DFT results

compound  symmetry  functional  computed band gap [eV]
Na8VP4  Fd-3m  HSE06  0.00
Ba3Cr2WO9  P6_3/mmc  r2SCAN+U  2.27
SrEuAg2As2  P-3m1  HSE06  0.13
Cs3Ca2CuCl9  C2/m  HSE06  2.56
rutile-type CaBr2  P42/mnm  r2SCAN+rVV10  4.95
RbCeF4  Pnma  HSE06  4.74
SrPb2As2  R-3m  HSE06  0.07
SiAs4Te7  P-3m1  HSE06  0.33
Li3MnAsO6  C2  HSE06  4.38
Ca2Ni3RuAs4  P-4m2  HSE06  0.00
K5PaSe5  C2/m  HSE06  2.67
CaLaMo2O8  I-4  HSE06  1.37
CuPt-ordered GaAlAs2  R3m  GW (G₀W₀@r2SCAN)  1.92
TiNbAs  Pnma  r2SCAN  0.00
TlPtSe  C2/m  HSE06  0.00
NaCaTiCl6  C2/c  HSE06  2.72